DFT results

Co(CH2CHCH2)(CO)* dissociation into Co(CO)* and CH2CHCH2* on the Co/Si-terminated CoSi2(110) surface by rev-vdW-DF2 (remark: a much lower path may exist) -> TS Co···C distance (bond cleavage) 2.66 Å, ν_imag of the transition state (magnitude, slab frozen) 104 cm⁻¹, transition-state net Bader charge of the adsorbate -1.71 e, ZPE(TS) − ZPE(reactant state) -0.11 eV
elementary step Co(cyclo[CCHCHCHCH])* → Co* + cyclo[CCHCHCHCH]* over CoAl(110) with mixed Al/Co termination by rev-vdW-DF2 (remark: the saddle has no imaginary mode on a rigid slab) -> TS Co···C distance (bond cleavage) 2.81 Å, transition-state net Bader charge of the adsorbate -1.24 e, ZPE(TS) − ZPE(reactant state) -0.07 eV